the reaction CH3CH2I* → C2H5* + I* on Ru(0001) precovered with 1.9 (Cp) per nm², 1.59 nm² cell
functional: r²SCAN+rVV10//rev-vdW-DF2
remark: the same calculation in rev-vdW-DF2 missed its lab check on clean surfaces' barriers; further bonds break past the saddle
activation barrier from the adsorbed reactant: 0.12 eV
reverse activation barrier from the separately adsorbed products: 1.74 eV

the reaction Al(N(CH3)2)3* → Al(N(CH3)2)2* + N(CH3)2* on Al-terminated RuAl(100) precovered with 14.9 Al per nm², 1.61 nm² cell
functional: r²SCAN+rVV10//rev-vdW-DF2
remark: the same calculation in rev-vdW-DF2 missed its lab check on clean surfaces' barriers; the surface itself rearranges; the layer is metastable
activation barrier from the adsorbed reactant: 0.86 eV

cleavage of Si3H8* into SiH3SiHSiH3* and H* on the (100) face of Co/Si-terminated CoSi predosed with 2.6 acac per square nanometre, 1.56 nm² cell, acac: acetylacetonate
functional: optB88-vdW//rev-vdW-DF2
remark: the same calculation in rev-vdW-DF2 missed its lab check on clean surfaces' barriers; an adsorbate has partly split; it may split as it lands
activation barrier from the adsorbed reactant: 0.28 eV

CH3* → CH2* + H* reaction on CH3-precovered (7.9 CH3/nm²) RhAl(110) with Al/Rh termination, in-plane cell area 1.01 nm²
functional: RPBE//rev-vdW-DF2
activation barrier from the adsorbed reactant: 0.94 eV
reverse activation barrier from the separately adsorbed products: 0.63 eV
energy of the transition state less that on the clean surface, both relative to the gas: 1.69 eV

CH3OH* → CH3* + OH* on the Mo(110) surface with 1.7 PhEt nm⁻² preadsorbed, 1.75 nm² cell, PhEt: ethylbenzene
functional: optB88-vdW//rev-vdW-DF2
remark: the same calculation in rev-vdW-DF2 missed its lab check on clean surfaces' barriers; the search may have missed a lower arrangement of the layer
activation barrier from the adsorbed reactant: 0.98 eV
reverse activation barrier from the separately adsorbed products: 2.87 eV
energy of the transition state relative to the gas-phase reactant: 0.31 eV

reaction Rh(MeCp)(chd)* → Rh(cyclo[CH2CHCHCHCHCH])(MeCp)* + H* on Rh(111) precovered with 10.2 H per nm², 1.57 nm² cell, chd: 1,3-cyclohexadiene
functional: rev-vdW-DF2
remark: this method missed its lab check on clean surfaces' barriers
activation barrier from the adsorbed reactant: 0.75 eV
energy of the transition state less that on the clean surface, both relative to the gas: 0.16 eV

the reaction TiO(CH3CH(CH3)O)* → TiO* + CH3CH(CH3)O* on N/Ti-terminated TiN(100)
functional: r²SCAN+rVV10//rev-vdW-DF2
remark: the same calculation in rev-vdW-DF2 missed its lab check
activation barrier from the adsorbed reactant: 1.96 eV

reaction SiCH3* → CH3* + Si* on Si/Ti-terminated C54-TiSi2(131) (axes a < b < c)
functional: optB88-vdW//rev-vdW-DF2
remark: the same calculation in rev-vdW-DF2 missed its lab check
activation barrier from the adsorbed reactant: 0.54 eV

the reaction cyclo[CH2CH2CH2CHCH2CH2CHCH]* → cod* + H* on Pt(111), cod: 1,5-cyclooctadiene
functional: RPBE//rev-vdW-DF2
activation barrier from the adsorbed reactant: 0.93 eV

reaction NH2* → NH* + H* on Ru/Si-terminated CsCl-type RuSi(110) precovered with 14.4 Si per nm², in-plane cell area 0.97 nm²
functional: optB88-vdW//rev-vdW-DF2
remark: the same calculation in rev-vdW-DF2 missed its lab check on clean surfaces' barriers; the surface itself rearranges
activation barrier from the adsorbed reactant: 0.65 eV
reverse activation barrier from the separately adsorbed products: 1.03 eV

dissociation of adsorbed AlCl3 into adsorbed AlCl2 and Cl on CH2CHCH2-precovered Al/Ni-terminated NiAl(110) (3.2 CH2CHCH2/nm²), in-plane cell area 0.94 nm²
functional: r²SCAN+rVV10//rev-vdW-DF2
remark: the same calculation in rev-vdW-DF2 missed its lab check on clean surfaces' barriers; the surface itself rearranges
activation barrier from the adsorbed reactant: 0.63 eV
energy of the transition state less that on the clean surface, both relative to the gas: -0.03 eV

the reaction Si2H6* → SiH3SiH2* + H* on Si-terminated MnP-type RhSi(011) (axes b < a < c)
functional: rev-vdW-DF2
remark: this method missed its lab check; further bonds break past the saddle
activation barrier from the adsorbed reactant: 0.01 eV
energy of the transition state relative to the gas-phase reactant: -0.85 eV

the reaction Ti(N(CH3)2)2Cl* → Ti(N(CH3)2)2* + Cl* on Si/Ti-terminated Ti5Si3(0001)
functional: rev-vdW-DF2
remark: this method missed its lab check; the program warned about an electronic state
activation barrier from the adsorbed reactant: 0.49 eV

reaction Cu(hfac)(cod)* → Cu(cod)* + hfac* on Al-terminated θ-CuAl2(001) precovered with 21.9 Cu per nm², 1.83 nm² cell, cod: 1,5-cyclooctadiene, hfac: hexafluoroacetylacetonate
functional: rev-vdW-DF2
remark: this method missed its lab check on clean surfaces' barriers; the surface itself rearranges; the layer rearranges into a lower form than its reference; an adsorbed state may be short-lived; it may split as it lands; the saddle has no imaginary mode on a rigid slab; counts from the reactant's rearranged layer; the layer is metastable; an earlier saddle may be higher
activation barrier from the adsorbed reactant: 0.10 eV

adsorbed PH splitting into H* and P* on the Mo/Si-terminated (110) facet of tetragonal MoSi2
functional: optB88-vdW//rev-vdW-DF2
remark: the same calculation in rev-vdW-DF2 missed its lab check; the saddle is mainly another motion than the bond's breaking
activation barrier from the adsorbed reactant: 0.18 eV

surface reaction Hf(N(CH3)2)3(NH3)* → Hf(N(CH3)2)3* + NH3* on HfN(100) with mixed Hf/N termination
functional: optB88-vdW//rev-vdW-DF2
remark: the same calculation in rev-vdW-DF2 missed its lab check; the barrier may be too low, as DFT didn't follow the whole path
activation barrier from the adsorbed reactant: 0.85 eV

AlFI3* dissociation to AlI3* + F* on the (110) face of Al-terminated D0₂₃ (ZrAl3-type) ZrAl3
functional: r²SCAN+rVV10//rev-vdW-DF2
remark: the same calculation in rev-vdW-DF2 missed its lab check; DFT didn't follow the whole path
activation barrier from the adsorbed reactant: 0.81 eV

bond scission in SiH2I2* yielding SiH2I* + I* on Si-terminated TaSi2(10-12) after adsorption of an additional 11.8 Si atoms nm⁻², in-plane cell area 1.53 nm²
functional: RPBE//rev-vdW-DF2
remark: the reactant is unbound in this method, so this means little
activation barrier from the adsorbed reactant: 0.66 eV

CHCC* → CCC* + H* on Co/Si-terminated CoSi2(110)
functional: r²SCAN+rVV10//rev-vdW-DF2
remark: the same calculation in rev-vdW-DF2 missed its lab check
activation barrier from the adsorbed reactant: 1.52 eV

the reaction NiCp(NO)* → Ni(cyclo[CCHCHCHCH])(NO)* + H* on Ni/Si-terminated NiSi(111) precovered with 2.6 H per nm², 1.16 nm² cell
functional: r²SCAN+rVV10//rev-vdW-DF2
remark: the same calculation in rev-vdW-DF2 missed its lab check on clean surfaces' barriers; the layer rearranges into a higher form than its reference, and a lower one may exist
activation barrier from the adsorbed reactant: 1.69 eV
energy of the transition state relative to the gas-phase reactant: -1.15 eV
energy of the transition state less that on the clean surface, both relative to the gas: 0.43 eV

Ta(CH3O)5(NH3)(ads) → Ta(CH3O)5(ads) + NH3(ads) on ε-TaN(10-11) (N termination)
functional: r²SCAN+rVV10//rev-vdW-DF2
remark: the same calculation in rev-vdW-DF2 missed its lab check
activation barrier from the adsorbed reactant: 0.21 eV

*C2H4 → *CH2CH + *H on Ni2Al3(10-11) (Al-terminated)
functional: r²SCAN+rVV10//rev-vdW-DF2
remark: the same calculation in rev-vdW-DF2 missed its lab check
activation barrier from the adsorbed reactant: 1.41 eV
energy of the transition state relative to the gas-phase reactant: -0.36 eV

Si3H8* → SiH3SiH2SiH2* + H* over Si-terminated tetragonal WSi2(112) in the presence of 4.8 CH3 per nm², in-plane cell area 1.24 nm²
functional: RPBE//rev-vdW-DF2
remark: the reactant is unbound in this method, so this means little
activation barrier from the adsorbed reactant: 1.35 eV

reaction Al(N(CH3)2)2(Me-amd)* → Al(N(CH3)2)(Me-amd)* + N(CH3)2* on Al/Cu-terminated η2-CuAl(001) (axes b < c < a), Me-amd: N,N'-dimethylacetamidinate
functional: rev-vdW-DF2
remark: this method missed its lab check; the barrier may be too low, as DFT didn't follow the whole path
activation barrier from the adsorbed reactant: 0.90 eV
energy of the transition state relative to the gas-phase reactant: -2.15 eV